crystal & space group & case & expt. & functional & remark & result \\
\hline
WTiSSe$_3$ & P3m1, trigonal & - & - & DFT-PBEsol & - & density of states within about 0.2 eV of the Fermi level 0.219 states/eV per atom \\
FePdB & Ima2, orthorhombic & - & - & DFT-r2SCAN & doubtful: it includes the strain energy of another functional's geometry & formation energy -0.02 eV per atom \\
Co$_3$Ag$_3$Sn$_2$ & Pmm2, orthorhombic & - & - & DFT-PBE & - & formation energy 0.23 eV per atom \\
GaBAs$_2$ & P$\bar{4}$m2, tetragonal & at 4 GPa & - & PW91 & - & calculated band gap 0.36 eV \\
PbSnS2 & Fd-3m & - & - & DFT-PBEsol & - & energy relative to the R-3m order 0.002 meV/atom \\
HfZrTi2O8 & C222 & -0.75% biaxial strain in the (001) plane & - & B3LYP & - & calculated band gap 4.01 eV \\
Ga4Al2N5As & P3m1 & - & - & DFT-PBEsol & - & density of states within about 0.4 eV of the Fermi level 0.102 states/eV per atom \\
cubic diamond (carbon) & - & - & smallest direct gap 7.3 eV (diamond) & DFT-HSE06 & - & calculated smallest direct gap 7.006 eV \\
α-plumbous oxide & P4/nmm, tetragonal & - & - & PBEsol+D3(BJ) & without LO-TO splitting & highest zone-center phonon 418 cm⁻¹ \\
PbGe3S2Se2 & Imm2 & - & - & optB88-vdW & - & hole mass (harmonic mean over directions) 0.246 m_e \\
ordered AlAs$_{0.875}$Sb$_{0.125}$ & Pm, monoclinic & under uniaxial strain of +2.4% in the [010] direction & - & GFN1-xTB (tight binding) & - & energy relative to the unstrained cell 2.509 meV/atom; uniaxial stress, positive in tension 1.393 GPa \\
BeHgZn2Te4 & C2 & - & - & DFT-PBEsol & - & hole mass (harmonic mean over directions) 0.185 m_e; energy relative to the Pmm2 order with 29% unlike pairs 0.374 meV/atom \\
ZrN & Fm-3m & on the lattice of TiN & - & DFT-PBEsol & - & elastic constant C44 130.8 GPa \\
TiTaC$_2$ & P2/m, monoclinic & - & - & DFT-PBE & - & lattice constant a 5.394 Å; lattice constant b 3.122 Å; lattice constant c 7.637 Å; density 9.796 g/cm³; mean distance to the nearest neighbour 2.180 Å; β of the conventional cell 90.03 ° \\
ordered Mg$_{0.25}$Zn$_{0.75}$O & Cm, monoclinic & under uniaxial strain of +3% in the [001] direction & - & SevenNet-0 (machine-learned potential) & - & energy relative to the unstrained cell 3.947 meV/atom; uniaxial stress, positive in tension 3.501 GPa \\
PdNb2Te6 & - & sheet, -1.5% biaxial strain in its plane & - & rev-vdW-DF2 & - & density of states within about 0.2 eV of the Fermi level 0.293 states/eV per atom; energy relative to the unstrained cell 4.000 meV/atom; mean in-plane stress, positive in tension -1.028 N/m \\
GeTi$_2$O$_6$ & C2, monoclinic & - & - & DFT-PBEsol & - & lowest optical phonon at the zone centre (negative if imaginary) 81.00 cm⁻¹; mean electronic relative permittivity 3.425; long-wavelength refractive index (mean over directions) 1.851 \\
TaPtS4 & P2/m & at 3 GPa & - & rSCAN & - & calculated band gap 0.00 eV \\
SrAl$_2$PbO$_6$ & P4/mmm, tetragonal & at 1.5 GPa & - & DFT-PBEsol & - & volume 10.6 Å³ per atom \\
AlB$_3$N$_4$ & Imm2, orthorhombic & - & - & PBE+D3(BJ) & - & calculated band gap 2.27 eV \\
Ni$_3$SnPbS$_2$ & R$\bar{3}$m, rhombohedral & +1% isotropic strain within the (0001) plane & - & DFT (LDA) & - & density of states within about 0.2 eV of the Fermi level 0.514 states/eV per atom \\
NbCrP$_8$ & C2, monoclinic & - & - & PET-OMat-S (machine-learned potential) & - & shear modulus (Hill average) 71.20 GPa; Young's modulus (Hill average) 176.4 GPa \\
HfZnO$_3$ & R32, rhombohedral & +2.25% [0001] uniaxial strain, lateral dimensions fixed & - & DFT-PBEsol & - & electron effective mass 0.35 electron masses \\
Na$_3$ScF$_2$I$_4$ & I4/mmm, tetragonal & - & - & DFT-PBE & - & formation energy -1.90 eV per atom \\
ZrTi$_2$MoN$_4$ & R3m, rhombohedral & at 1.5 GPa & - & DFT-PBE & - & density of states within about 0.2 eV of the Fermi level 0.461 states/eV per atom \\
Ge3C & P-6m2 & - & - & DFT-PBE & without LO-TO splitting & highest zone-center phonon 769 cm⁻¹ \\
Ce$_2$SnPbO$_6$ & R3, rhombohedral & +2% isotropic strain within the (0001) plane & - & DFT-PBEsol & - & energy relative to the unstrained cell 5.629 meV/atom; mean in-plane stress, positive in tension 2.962 GPa \\
IrCoCuAl & F$\bar{4}$3m, cubic & - & - & MACE-MPA-0 (machine-learned potential) & without LO-TO splitting & highest zone-center phonon 292 cm⁻¹ \\
CsO$_3$Cl & Pnma, orthorhombic & +3.6% biaxial strain in (001), no Poisson relaxation & - & DFT-PBEsol & - & electron effective mass 2.26 electron masses \\
Ga$_3$P$_2$As & P3m1, trigonal & under uniaxial strain of +1.5% in the [0001] direction & - & GFN1-xTB (tight binding) & without LO-TO splitting & highest zone-center phonon 317 cm⁻¹ \\
Y$_2$NF$_2$Br & P$\bar{6}$m2, hexagonal & - & - & DFT (LDA) & - & lattice constant a 3.887 Å; lattice constant c 15.43 Å; density 5.096 g/cm³; mean distance to the nearest neighbour 2.351 Å; shortest distance from Y to its first shell of neighbours 2.244 Å; longest distance from Y to its first shell of neighbours 2.302 Å \\
Co$_2$InSb & P2$_1$, monoclinic & at 4 GPa & - & WC & doubtful & density of states within about 0.2 eV of the Fermi level 0.495 states/eV per atom \\